Calculated properties

* Ge10Si5C (space group #6), Al_Ge center (site 3 of 10), 1/20 substitution: r2SCAN+SOC (remark: doubtful: it includes the strain energy of another functional's geometry) energy of substitution -0.12 eV
* Zn4PdHf (space group #123), v_Zn× center (13-fold site), 24-site supercell, all Δμ = 0 relative to the elemental phases: DFT-HSE06 (remark: doubtful: it includes the strain energy of another functional's geometry) formation energy E_f 1.34 eV
* ScLaC (010) surface (space group #59), thickness t = 13.7 Å: r2SCAN+SOC E_vac − EF 2.65 eV
* Al6C3N2 (space group R-3m), S substituting for C (6-fold site), 1 in 12: r2SCAN+D4 energy of substitution 1.60 eV
* Sn2TaSSe5 (space group #8): r2SCAN+D3(BJ)-ATM volume 25.5 Å³ per atom
* Ni3Fe2Mn (110) surface (space group #38), thickness t = 4.9 Å: DFT-HSE06 E_vac − EF 4.00 eV
* Sn3PtIr2La3 (space group #189): PET-OMAD-S (machine-learned potential) elastic constant C44 42.76 GPa, Poisson's ratio (Hill) 0.338, isotropic aggregate VP 3.796 km s⁻¹, transverse elastic wave velocity in the polycrystal 1.876 km s⁻¹, Debye temperature ΘD from the average sound velocity 221.6 K
* HfKO3 (110) surface (space group #15), thickness t = 7.7 Å: SevenNet-l3i5 (machine-learned potential) surface energy 0.32 J/m²
* AlY6Te2 (space group #189), Te_Y× center (11-fold site), 27-site supercell, all Δμ = 0 relative to the elemental phases: DFT-r2SCAN formation energy E_f -1.58 eV
* Rb2MgCl2I2 (space group I4/mmm), Se substituting for I, 1 in 10: r2SCAN+D3(BJ) calculated largest spacing between adjacent energy levels near the Fermi level 3.613 eV, calculated E_LUMO − E_HOMO 0.000 eV
* Cu2YGd3O8 (space group #38): DFT-HSE06 (remark: doubtful) net magnetic moment μ 1.50 μ_B/atom
* Sn3HfO8 (space group #8), Nb_Sn center (site 1 of 3), 1/9 substitution: DFT-HSE06 (remark: doubtful: a missing or small moment may come from starting with too little spin, or none) energy of substitution -1.93 eV
* Ru3MoSi2 (space group #123), Mn_Ru center (13-fold site), 1/12 substitution: DFT-HSE06 (remark: doubtful: the cell isn't fully relaxed) energy of substitution 2.62 eV
* Ti12Al4C7P (space group Pm), close pair: DFT-PBEsol DOS near EF (about ±0.4 eV) 0.364 states/eV per atom, E(pair) − E(isolated defects) -0.295 eV
* Ru5Si3 (space group #55): HISS DOS near EF (about ±0.4 eV) 0.369 states/eV per atom
* Ba3Mg6Cu2AgIn3 (space group Fmm2): PET-OMAD-S (machine-learned potential) (remark: doubtful: it relaxed to a cell whose proportions differ from the given one's by over 8%) K0 36 GPa
* Ga2MoSbO8 (space group #65): DFT-r2SCAN (remark: not the ground state) lattice parameter along the a axis 6.387 Å, length of lattice vector b 6.517 Å, c-axis length 6.171 Å, calculated density 6.273 g/cm^3, mean NN distance 1.957 Å, average bond length from Mo to its 6 closest atoms 1.966 Å
* Sc2PBi (11-20) surface (space group #160), thickness t = 5.6 Å: DFT-r2SCAN E_vac − EF 4.00 eV
* tetragonal perovskite NbSrO3 (space group #140), v_Sr× center, supercell size: 40 atoms: DFT-r2SCAN DOS near EF (about ±0.4 eV) 0.240 states/eV per atom
* beryllium telluride (BeTe) (space group #166), Bi_Te center, 1/26 substitution: r2SCAN+D4+SOC (remark: doubtful: it includes the strain energy of another functional's geometry) energy of substitution 2.08 eV
* GeSi7 (space group #12): HSEsol DOS near EF (about ±0.4 eV) 0.369 states/eV per atom
* InGa2Al5N8 (space group C222): DD-RSH-CAM calculated largest spacing between adjacent energy levels near the Fermi level 4.263 eV, calculated E_LUMO − E_HOMO 4.263 eV
* Mo3Ta (space group #129): r2SCAN+SOC DOS near EF (about ±0.2 eV) 0.383 states/eV per atom
* Pb3CdSeTe3 (space group Cm): DFT-PBEsol shear modulus (VRH average) 20.06 GPa, Hill-averaged Young's modulus 52.63 GPa, Poisson's ratio (Hill) 0.312, isotropic aggregate VP 3.001 km s⁻¹, transverse elastic wave velocity in the polycrystal 1.570 km s⁻¹